We ran r2SCAN on r2SCAN+rVV10 geometries on a C atom (bonded to O and Co; C-O 1.18 Å, C-Co 1.67 Å) of intact adsorbed CoCp(CO)2 on fluorinated monoclinic HfO2(-111), with 18.3 F per nm² (coverage 0.76 per nm²) (remark: the surface is metastable, as it has a lower form; a bond of the surface opens; less sure, as electrons probably drifted into a level that the hole pulls down) and found that its QTAIM charge of C in the presence of the core hole, including the hole's charge is 0.31 e and its core-hole-induced increase in the adsorbate's Bader electron count (overestimates CT) is 0.09.